Calculated properties

Calculations on the (101) face of BaFe2Si2 (I4/mmm, no. 139) (15.2 Å film) with r²SCAN yield a z_max − z_min of the slab's atomic positions of 13.71 Å.

Calculations on the (100) face of RbCl3 (P-1, no. 2) (16.5 Å film) with HSE06 yield a calculated lowest direct band-gap energy E_dir of 3.813 eV.

With MACE-MPA-0+D3(BJ) (machine-learned potential), we obtain for SiAsS (P-1, no. 2) a bulk modulus B of 19 GPa.

Calculations on RuAl2 (I4/mmm) with MACE-MPA-0 (machine-learned potential) yield a mean atomic volume of 13.8 Å^3/atom.

Calculations on a free-standing 2D crystal of VPtSSe3 (Cm, no. 8) (2 layers) with HSE12s yield a maximum spin magnetic moment on a single atom of 1.376 μB.

With r2SCAN+SOC, we obtain for the (100) face of HfZrNb2Si2 (I4mm, no. 107) (5.7 Å film) a vacuum work function of 3.91 eV.

Calculations on a (100) slab of SrAg5In (about 7 Å thick, with Hg for the outermost Ag) with HSE06 yield a calculated band gap of 0.00 eV.

With r²SCAN, we obtain for a neutral missing Sr atom in Sr6N2BiSb (Fm-3m, no. 225) (30-atom cell) an avg. 1NN radial relaxation around the defect (+ outward, − inward) of 0.267 Å and a maximum atomic displacement in the host lattice of 0.267 Å.